Calculations on the initial uptake of dichlorobis(cyclopentadienyl)hafnium after the inhibitor (dimethylamino)trimethylsilane (100 Pa; a full layer wherever it stays) on bare Cu(111) versus amorphous HfO2 with 6.7 OH per nm² (precursor at 10 Pa) with transition-state theory on optB88-vdW//r2SCAN+rVV10 (no better than guessing on published processes) (remark: r2SCAN+rVV10 missed its lab check on sticking probabilities; first steps on ideal surfaces, not a film's selectivity; one patch of a glass that a learned potential made; the limits are for a further step that takes 1 s or no time; this approach missed its lab check on selectivity; uptake on Cu(111) may be too high; uptake on HfO2 is rough) yield a lower limit of log10 of the uptake rate on Cu(111) over that on HfO2 (150 °C) of 9.3, a lower limit of log10 of the uptake rate on Cu(111) over that on HfO2 (250 °C) of 4.8, a upper limit of log10 of the uptake rate on Cu(111) over that on HfO2 (150 °C) of 16.6 and a upper limit of log10 of the uptake rate on Cu(111) over that on HfO2 (250 °C) of 12.9.
With r²SCAN, we obtain for an O atom (bonded to 1 In, 1 Ga and 1 Zn; 3.17 Å from the defect) at an O vacancy holding two H (charge +2; as one H on metal and a hydroxyl; the missing O was bonded to 2 In and 1 Ga; nearest metals Ga at 1.7 Å, In at 2.0 Å, In at 2.4 Å, Ga at 3.3 Å and Zn at 3.8 Å) in a-InGaZnO4 at a low density of 4.75 g/cm³ (remark: not checked against measurements; a learned potential made the glass; without the cell's charged background, about 0.2 eV higher per unit of positive charge; with the core hole its sign may differ) an initial-state O 1s binding-energy shift (relative to its element's mean in the defect-free film) of 0.62 eV and an initial-state O 1s binding-energy shift (relative to the same atom without the defect) of 0.38 eV.